Simulation summary

Compound & Space group & System & Functional & Remark & Result \\
\hline
monoclinic Ba1 Cd1 Sr2 Te4 & P2/m, No. 10 & - & DFT (PBEsol) & - & bulk modulus B 35 GPa \\
LaScPtCoZn4 & Amm2 & - & SOGGA & doubtful: it includes the strain energy of another functional's geometry & E_form -0.37 eV per atom \\
rhombohedral Cu1 Hf1 N1 S1 & R-3m, No. 166 & - & DFT (PBEsol) & - & E_form -1.22 eV per atom \\
orthorhombic ordered Sn0.5Ge0.5Se0.5Te0.5 & Pmmm, No. 47 & under an applied pressure of 1 GPa & PET-MAD-S 1.6 (machine-learned potential) & - & volume 26.9 Å^3/atom \\
cubic P1 Pt1 Ru1 & F-43m, No. 216 & - & PET-OMAD-S (machine-learned potential) & - & E_form -0.52 eV per atom \\
CH3N3O2Se & P-1 & -0.8% biaxial strain in the (010) plane & HISS & - & theoretical lowest direct bandgap 5.892 eV \\
C8H2Cl4O4 & C2/m & at 1.5 GPa & DFT-LDA & - & hole effective mass (harmonic mean over directions) 3.422 m_0 \\
monoclinic H7 Sr1 Ta1 & P2_1/m, No. 11 & - & DFT (PBEsol) & - & E_form -0.20 eV per atom \\
trigonal ordered Sc0.5Ga0.5Y3N4 & P3m1, No. 156 & in the ScIn6GaN8 lattice & HSE06 hybrid DFT & - & theoretical E_gap 2.43 eV \\
hexagonal Co2 Mo3 Ni1 & P-6m2, No. 187 & - & vdW-DF-cx & doubtful: it includes the strain energy of another functional's geometry & E_form 0.17 eV per atom \\
orthorhombic La1 O1 S1 & Cmce, No. 64 & under +2.4% shear between [100] and [001] & evGW0@r2SCAN & - & theoretical lowest direct bandgap 4.119 eV \\
YGaO3 & Pm-3m & on the lattice of LaGaO3 & LDA (VWN) & - & theoretical E_gap 2.63 eV \\